Computed values

- SnGeO4 (Pnc2), -1.5% biaxial strain in the (001) plane: PBEsol cell volume per atom 10 Å³ per atom
- GaAl3As4 (Cm): GFN1-xTB (tight binding) cell volume per atom 22 Å³ per atom
- AsP3 (Cm): optB88-vdW cell volume per atom 21 Å³ per atom
- GdMnGe2 (Immm): PBE+U cell volume per atom 19 Å³ per atom